r2SCAN+rVV10//rev-vdW-DF2 predicts that SiH2I2 adsorbed on Si-terminated tetragonal MoSi2(112) precovered with 1.8 C6H6 per nm² (1.65 nm² cell) (remark: the same calculation in rev-vdW-DF2 missed its lab check on clean surfaces; the clean surface's cell may differ in width) has a ΔΔE_ads vs. clean surface (positive = weaker binding) of -0.05 eV. RPBE//rev-vdW-DF2 predicts that Ir(C2H4)2Cp adsorbed on Ir(111) precovered with 1.2 (Cp) per nm² (1.61 nm² cell) (remark: the same calculation in rev-vdW-DF2 missed its lab check on clean surfaces; it binds differently on the clean surface) has a ΔΔE_ads vs. clean surface (positive = weaker binding) of 0.09 eV. optB88-vdW//rev-vdW-DF2 gives Si2H6* on Ni/Si-terminated NiSi(111) bearing 1.3 pre-adsorbed N,N′-diisopropylacetamidinate (iPr-amd) ligands per nm² (1.54 nm² cell, iPr-amd: N,N'-diisopropylacetamidinate) (remark: the same calculation in rev-vdW-DF2 missed its lab check on clean surfaces; an adsorbed state may be short-lived; the clean surface's cell may differ in width; it binds differently on the clean surface) a ΔΔE_ads vs. clean surface (positive = weaker binding) of -0.28 eV. r2SCAN+rVV10//rev-vdW-DF2 predicts that CH3CHOH adsorbed on a (110) molybdenum surface already carrying 2.3 acetylacetonate groups per square nanometer (1.75 nm² cell, acac: acetylacetonate) (remark: the same calculation in rev-vdW-DF2 missed its lab check on clean surfaces; the layer has a lower arrangement that the search missed; the clean surface's cell may differ in width) has a ΔΔE_ads vs. clean surface (positive = weaker binding) of 0.25 eV. rev-vdW-DF2 gives HCHO adsorbed on the MeCp-precovered Ru(0001) surface (1.9 MeCp/nm²) (1.59 nm² of surface per periodic cell) (remark: this method missed its lab check on clean surfaces; the clean surface's cell may differ in width) a ΔΔE_ads vs. clean surface (positive = weaker binding) of -0.04 eV. optB88-vdW//rev-vdW-DF2 gives Si2Cl6 adsorbed on Si-terminated CoSi2(111) precovered with 2.7 (EtCp) per nm² (1.49 nm² cell) (remark: the same calculation in rev-vdW-DF2 missed its lab check on clean surfaces; the clean surface's cell may differ in width) a ΔΔE_ads vs. clean surface (positive = weaker binding) of 0.03 eV. rev-vdW-DF2 gives atomic Cl adsorbed on Co/Si-terminated CoSi(100) precovered with 2.6 acac per nm² (1.56 nm² cell, acac: acetylacetonate) (remark: this method missed its lab check on clean surfaces; the clean surface's cell may differ in width) a ΔΔE_ads vs. clean surface (positive = weaker binding) of 0.13 eV. optB88-vdW//rev-vdW-DF2 gives TiCl4 on the C2H5-modified Al3Ti(110) slab (aluminum termination, initial C2H5 surface density 5.7 per nm²) (1.4 nm² of surface per periodic cell) (remark: the same calculation in rev-vdW-DF2 missed its lab check on clean surfaces; it binds differently on the clean surface) a ΔΔE_ads vs. clean surface (positive = weaker binding) of 1.85 eV. r2SCAN+rVV10//rev-vdW-DF2 predicts that Al(C2H5)3 on the C2H5-modified Al3Ta(110) slab (aluminum termination, initial C2H5 surface density 5.0 per nm²) (1.4 nm² of surface per periodic cell) (remark: the same calculation in rev-vdW-DF2 missed its lab check on clean surfaces; it may split as it lands; an adsorbed state may be short-lived; it binds differently on the clean surface) has a ΔΔE_ads vs. clean surface (positive = weaker binding) of 1.01 eV. r2SCAN+rVV10//rev-vdW-DF2 gives N2 on Cp-precovered Rh(111) (1.9 Cp/nm²) (1.57 nm² of surface per periodic cell) (remark: the same calculation in rev-vdW-DF2 missed its lab check on clean surfaces; the slab's lower magnetic state isn't used; the clean surface's cell may differ in width) a ΔΔE_ads vs. clean surface (positive = weaker binding) of 0.03 eV.